Computed values

Crystal, System, Functional, Remark, Binding energy Eb of the oxygen 1s level with respect to the vacuum level of the surface without adsorbates (calibrated to one measured line) [eV], ΔEB(O 1s) relative to the substrate line [eV]
non-crystalline SiO2 carrying 4.1 OH per nm² of surface, "O atom (in C4H11O3Si; bonded to C and Si) of the adsorbed product of the step O-Si(OEt)3* + H2O → O-Si(OH)(OEt)2* + EtOH (earlier: Si(OEt)4 binds at O-H and loses OEt as EtOH), adsorption density 0.69 nm⁻²", PBEsol ΔSCF on r²SCAN+rVV10 geometries, "its lab check passed, but had no case like this; one small patch, and a learned potential made the glass; the surface is metastable, as it has a lower form; the product may have lower forms", 537.86, -0.30